Cl-covered Si(100) at 10.2 Cl atoms/nm², starting from the clean p(2×2) buckled-dimer surface, removal of one surface atom as SiCl2(g), surface area of 1.18 nm² per cell by r²SCAN+rVV10 (remark: not checked against measurements; a rebuilt layer, which a real surface needn't reach; an upper bound) => lowest removal energy found among the sites, with any ligands supplied by the surface 1.90 eV